{"formula": "perovskite SrTiO3 with 1 La and 1 Li both substituting for Sr per 4 formula units", "case": "lowest-energy configuration found, relaxed at zero stress, space group Cm, pseudocubic axes a ≤ b ≤ c, single domain, clamped, 0 K", "xc": "r2SCAN+rVV10 with PBEsol's Born charges and ε∞", "remark": "this method missed its lab check; the cell is polar, so this may be a frozen ferroelectric's response; omits the quantum motion that keeps real SrTiO3 non-polar", "orientationally averaged static dielectric constant": 57.1, "static εr (E ∥ a)": 80.2, "static dielectric constant along b": 53.4, "c-axis static dielectric constant": 37.6}
{"formula": "monoclinic P21/c phase of HfO2 with 75% of its cations replaced by Zr plane by plane in adjacent cation planes normal to a of the polar phase", "case": "unstrained Zr24Hf8O64 supercell", "xc": "PBEsol", "mean strain-clamped static permittivity, electronic plus ionic": 20.0, "minimum principal static dielectric constant (clamped, constant strain)": 16.4, "median principal value of the static relative permittivity tensor, constant strain": 20.8, "largest principal low-frequency dielectric constant, clamped (fixed strain)": 22.9}